r2SCAN+rVV10 predicts that ZnV2O2F8 [P-1] has an enthalpy of formation of -2.84 eV per atom.